| crystal | space group | system | theory | remark | result |
|---|---|---|---|---|---|
| Hf2ZrS3Se3 | P31m | sheet, 3 layers | r2SCAN+D3(BJ) | - | mean electron effective mass 0.46 m_e |
| orthorhombic YWC2 (yttrium tungsten carbide) | Pnma, No. 62 | S replacing C (next to 2 W), site fraction 1/16 | PBEsol | - | density of states within about 0.4 eV of the Fermi level 0.310 states/eV per atom |
| rhombohedral AgCo4MnTe2Se6 | R3m, No. 160 | - | MACE-MPA-0 (machine-learned potential) | - | formation energy -0.3 eV/atom |
| InGaSTe | R3m | sheet, 3 layers | r2SCAN+D3(BJ) | doubtful | electron affinity 5.4 eV |
| triclinic Pd8SnAs2 (palladium tin arsenide) | P-1, No. 2 | - | HSE06 | doubtful: it includes the strain energy of another functional's geometry | formation energy -0.6 eV/atom |
| tetragonal VS2 (vanadium sulfide) | P42/mnm, No. 136 | - | r2SCAN | - | density of states within about 0.4 eV of the Fermi level 0.795 states/eV per atom |
| Cu2HgGeSe3Te | Amm2 | - | HSE06 | - | calculated band gap 0.2 eV |
| monoclinic NaTlCdTe2 (sodium thallium cadmium telluride) | C2/m, No. 12 | neutral Tl-site vacancy, supercell size: 30 atoms, reference: pure elements | rev-vdW-DF2 | doubtful: it includes the strain energy of another functional's geometry | formation energy 1.3 eV |